Task: estimate the a dielectric-dependent hybrid+SOC result for a potassium niobate/Ca0.5Ba0.5TiO3 heterostructure grown on PbTiO3(001) (remark: this method failed a lab check: barrier for electrons).
Answer: conduction-band edge of Ca0.5Ba0.5TiO3 above that of KNbO3 0.578 eV

Task: estimate the r²SCAN+rVV10 result for Im-3m Nb(110) on Pnma Cs2S(001).
Answer: shortest distance across the interface 2.51 Å and dipole potential step across the interface 3.87 eV

Task: estimate the r²SCAN+rVV10 with HSE06 band edges result for Fm-3m Cu(111) on P63/mmc CaIn2P2(0001) (remark: this method failed a lab check: a barrier's change between two metals on one substrate).
Answer: n-type Schottky barrier 1.21 eV and p-type Schottky barrier -0.0712 eV

Q: What does r²SCAN+rVV10 with HSE06 band edges give for the potassium bromide (100)/tin dioxide (110) heterojunction?
A: The valence-band edge of KBr above that of SnO2 is 0.467 eV and the conduction-band edge of KBr above that of SnO2 is 3.13 eV.

Q: What does r²SCAN+rVV10 give for titanium monoselenide (10-10) on titanium aluminide (101)?
A: The ideal work of separation (W_sep) is 1.96 J/m², the shortest distance across the interface is 2.44 Å and the Φ(TiSe) − Φ(TiAl) is -0.468 eV.

Task: estimate the r²SCAN+rVV10 with HSE06 band edges result for the Ba2NF (10-14)/barium oxide (100) heterojunction.
Answer: valence-band edge of Ba2NF above that of BaO 1.51 eV and conduction-band edge of Ba2NF above that of BaO 0.123 eV

Task: estimate the r²SCAN+rVV10 result for BiTi8O7 (010) on tantalum nitride (10-11) [P-6m2].
Answer: ideal work of separation (W_sep) 3.28 J/m², shortest distance across the interface 2.04 Å and Φ(BiTi8O7) − Φ(TaN) -0.0435 eV

Task: estimate the r²SCAN+rVV10 with HSE06 band edges result for the cadmium bromide (0001) [4H polytype]/calcium metaantimonate (10-11) heterojunction.
Answer: valence-band edge of CdBr2 above that of CaSb2O6 0.741 eV and conduction-band edge of CdBr2 above that of CaSb2O6 -0.175 eV

Task: estimate the r²SCAN+rVV10 with HSE06 band edges result for the calcium selenide (100)/lithium zinc phosphide (110) heterojunction.
Answer: valence-band edge of CaSe above that of LiZnP -0.738 eV and conduction-band edge of CaSe above that of LiZnP 0.257 eV

Task: estimate the r²SCAN+rVV10 result for Ge4As2Te7 (0001) on K3OI (100).
Answer: ideal work of separation (W_sep) 0.643 J/m², shortest distance across the interface 2.09 Å and dipole potential step across the interface 2.13 eV

Q: What does r²SCAN+rVV10 with HSE06 band edges give for the rhombohedral alumina (11-23)/neodymium nitride (100) heterojunction (remark: 4f levels left out)?
A: The valence-band edge of Al2O3 above that of NdN is -3.33 eV and the conduction-band edge of Al2O3 above that of NdN is 4.37 eV.

Q: What does r²SCAN+rVV10 give for YNiSb (110) on gallium phosphide (110)?
A: The ideal work of separation (W_sep) is 1.47 J/m², the shortest distance across the interface is 2.29 Å and the dipole potential step across the interface is -1.14 eV.

Task: estimate the HSE06+SOC result for an In0.25Al0.4375Ga0.3125N/Ga0.8125In0.1875N heterostructure grown on ZnO(0001).
Answer: conduction-band edge of Ga0.8125In0.1875N above that of In0.25Al0.4375Ga0.3125N -0.336 eV

Task: estimate the HSE06+SOC result for In0.1875Ga0.8125As/In0.3125Al0.625Ga0.0625As0.375P0.625 on In0.375Al0.625As(001).
Answer: conduction-band edge of In0.3125Al0.625Ga0.0625As0.375P0.625 above that of In0.1875Ga0.8125As 0.445 eV, valence-band edge of In0.1875Ga0.8125As above that of In0.3125Al0.625Ga0.0625As0.375P0.625 0.554 eV, computed Eg(In0.1875Ga0.8125As) 0.780 eV and computed Eg(In0.3125Al0.625Ga0.0625As0.375P0.625) 1.78 eV

Q: What does r²SCAN+rVV10 give for gallium arsenide (110) on ScAl3N4 (010) [wurtzite (11-20)]?
A: The ideal work of separation (W_sep) is 1.07 J/m², the shortest distance across the interface is 1.91 Å and the dipole potential step across the interface is 1.21 eV.

Task: estimate the r²SCAN+rVV10 result for LaCu2 (10-11) on molybdenum disilicide (101).
Answer: ideal work of separation (W_sep) 2.84 J/m², shortest distance across the interface 2.21 Å and Φ(LaCu2) − Φ(MoSi2) -1.96 eV

Task: estimate the r²SCAN+rVV10 result for Fm-3m Ca(100) on Pa-3 PtP2(100) (remark: this method failed a lab check: work of separation).
Answer: ideal work of separation (W_sep) 2.47 J/m²

Task: estimate the r²SCAN+rVV10 result for P-4m2 InGaAs2(112) [zincblende (110)] on P21/c Pb2O3(10-1).
Answer: ideal work of separation (W_sep) 1.49 J/m², shortest distance across the interface 1.81 Å and dipole potential step across the interface -0.0282 eV

Task: estimate the r²SCAN+rVV10 with HSE06 band edges result for the tetragonal lead titanate (100)/strontium cyanamide (01-12) heterojunction.
Answer: valence-band edge of PbTiO3 above that of SrCN2 -0.106 eV and conduction-band edge of PbTiO3 above that of SrCN2 -1.66 eV

Task: estimate the DFT-r2SCAN result for the hafnium monosilicide/cadmium telluride (001) contact.
Answer: γ_int 0.680 J/m²

Task: estimate the r²SCAN+rVV10 with HSE06 band edges result for P4mm BaTiO3(100) on I4/mmm Rb2HgO2(001), fit 2.
Answer: valence-band edge of BaTiO3 above that of Rb2HgO2 -1.84 eV and conduction-band edge of BaTiO3 above that of Rb2HgO2 -1.95 eV

Task: estimate the r²SCAN+rVV10 with HSE06 band edges result for the cadmium diphosphide (110)/copper gallium sulfide (101) heterojunction.
Answer: valence-band edge of CdP2 above that of CuGaS2 0.118 eV and conduction-band edge of CdP2 above that of CuGaS2 0.0518 eV

Q: What does r²SCAN+rVV10 give for iron palladium (101) on technetium (0001)?
A: The ideal work of separation (W_sep) is 4.42 J/m², the shortest distance across the interface is 2.64 Å and the Φ(FePd) − Φ(Tc) is -0.159 eV.

Task: estimate the r²SCAN+rVV10 result for P-3m1 MgAl2C2(10-11) on P42/mbc SeO2(100).
Answer: ideal work of separation (W_sep) 1.10 J/m², shortest distance across the interface 1.82 Å and dipole potential step across the interface -1.89 eV

Task: estimate the r²SCAN+rVV10 result for silver (100) on PZT 50/50 (110) [perovskite (100)].
Answer: shortest distance across the interface 2.42 Å and dipole potential step across the interface 1.19 eV

Q: What does r²SCAN+rVV10 with HSE06 band edges give for the hafnium disulfide (0001)/hafnium triselenide (001) heterojunction?
A: The valence-band edge of HfS2 above that of HfSe3 is -1.20 eV and the conduction-band edge of HfS2 above that of HfSe3 is -0.178 eV.

Task: estimate the r²SCAN+rVV10 result for R32 Ni3S2(01-12) on P63/mcm Hf5Ge3(10-10).
Answer: ideal work of separation (W_sep) 4.03 J/m², shortest distance across the interface 2.26 Å and Φ(Ni3S2) − Φ(Hf5Ge3) 0.782 eV

Task: estimate the dielectric-dependent PBE0 result for amorphous Nb0.5Si0.5O1.37N0.59 on GaN (remark: a learned potential made the glass).
Answer: computed energy gap of the insulator 4.21 eV

Q: What does r²SCAN+rVV10 give for molybdenum phosphide (0001) on cadmium tin phosphide (110), coincidence cell 2 (remark: this method failed a lab check: work of separation)?
A: The ideal work of separation (W_sep) is 3.36 J/m².

Q: What does r²SCAN+rVV10 with HSE06 band edges give for P42/nmc HfO2(100) on F-43m GaSb(110)?
A: The valence-band edge of HfO2 above that of GaSb is -3.84 eV and the conduction-band edge of HfO2 above that of GaSb is 1.85 eV.

Q: What does r²SCAN+rVV10 give for Fm-3m GdSb(100) on F-43m GaAs(110)?
A: The shortest distance across the interface is 2.69 Å and the dipole potential step across the interface is -0.585 eV.

Task: estimate the r²SCAN+rVV10 with HSE06 band edges result for Im-3m W(110) on I4/mmm OsAl2(001), fit 2 (remark: this method failed a lab check: a barrier's change between two metals on one substrate).
Answer: n-type Schottky barrier 0.375 eV and p-type Schottky barrier 0.659 eV